Computed values

vdW-DF gives $\mathrm{C_{B}}$ in Rh$_{5}$TiSc$_{2}$B$_{2}$ [P4/mbm, tetragonal] (1 of 8 replaced) a near-Fermi-level density of states (DOS, window half-width ≈ 0.4 eV) of 0.358 states/eV per atom.
N12 gives P substituting for O in PtCoO2 [R-3m] (1 in 14) a near-Fermi-level density of states (DOS, window half-width ≈ 0.4 eV) of 0.455 states/eV per atom.
r²SCAN gives Sn$_{3}$Mg$_{4}$Ca [P4/mmm, tetragonal] a near-Fermi-level density of states (DOS, window half-width ≈ 0.4 eV) of 0.191 states/eV per atom.
LDA gives $\mathrm{In_{Si}}$ (site 4 of 4) in ordered Sn$_{0.4}$Ge$_{0.2}$Si$_{0.4}$ [Imm2, orthorhombic] (with 25% indium) a near-Fermi-level density of states (DOS, window half-width ≈ 0.4 eV) of 0.187 states/eV per atom.
r²SCAN predicts that $\mathrm{v_{Nb}}^{0}$ in AgAu$_{2}$Nb [Cm, monoclinic] (36-atom supercell) has a near-Fermi-level density of states (DOS, window half-width ≈ 0.4 eV) of 0.520 states/eV per atom.
HSE12 gives CoW$_{5}$Ta$_{6}$ [Immm, orthorhombic] a near-Fermi-level density of states (DOS, window half-width ≈ 0.4 eV) of 0.438 states/eV per atom.
r2SCAN+rVV10 predicts that Al substituting for Co in hcp Co [P63/mmc] (1 in 36) has a near-Fermi-level density of states (DOS, window half-width ≈ 0.4 eV) of 0.834 states/eV per atom, a spin polarization P close to the Fermi level of -65.53 % and a highest spin moment of any atom of 1.834 μ_B.
HSE06 predicts that $\mathrm{Ta_{Sc}}$ in Ga$_{2}$Sc$_{2}$La [I4/mmm, tetragonal] (1 of 10 replaced) has a near-Fermi-level density of states (DOS, window half-width ≈ 0.4 eV) of 0.651 states/eV per atom.
WC gives PtPdSi$_{2}$ [Pmn2$_{1}$, orthorhombic] a near-Fermi-level density of states (DOS, window half-width ≈ 0.4 eV) of 0.272 states/eV per atom.
OFR2 gives ordered W$_{3}$Se$_{0.5}$S$_{1.5}$ [Amm2, orthorhombic] a near-Fermi-level density of states (DOS, window half-width ≈ 0.4 eV) of 0.732 states/eV per atom.
TM gives Rh$_{11}$CdTa$_{4}$ [Ama2, orthorhombic] (dopants far apart) a near-Fermi-level density of states (DOS, window half-width ≈ 0.4 eV) of 0.568 states/eV per atom.
HSEsol predicts that a neutral O vacancy in Ca2BiO4 [Fd-3m] (56-atom cell) has a near-Fermi-level density of states (DOS, window half-width ≈ 0.4 eV) of 0.262 states/eV per atom.
LDA predicts that $\mathrm{v_{Mo}}^{0}$ (site 1 of 3) in Mo$_{3}$TaSe$_{7}$Te [P3m1, trigonal] (36-atom supercell) has a near-Fermi-level density of states (DOS, window half-width ≈ 0.4 eV) of 0.404 states/eV per atom.
HSE06 predicts that InYMg [P31m, trigonal] has a near-Fermi-level density of states (DOS, window half-width ≈ 0.4 eV) of 0.212 states/eV per atom.
optB88-vdW predicts that $\mathrm{Nb_{Ta}}^{0}$ in NbTa$_{2}$TiC$_{4}$ [P4/mmm, tetragonal] (32-atom supercell) has a near-Fermi-level density of states (DOS, window half-width ≈ 0.4 eV) of 0.329 states/eV per atom.
r²SCAN predicts that $\mathrm{v_{P}}^{0}$ in Cu$_{2}$Zr$_{2}$Si$_{2}$AsP [P4mm, tetragonal] (32-atom supercell) has a near-Fermi-level density of states (DOS, window half-width ≈ 0.4 eV) of 0.215 states/eV per atom.